Computed values

Calculations on ordered Hf₀.₅Ti₀.₅C [P4/mmm] with r²SCAN yield a lattice constant a of 3.187 Å, a c-axis lattice parameter of 4.492 Å, a crystallographic density Dx of 9.111 g/cm^3 and an average nearest-neighbour interatomic distance of 2.246 Å.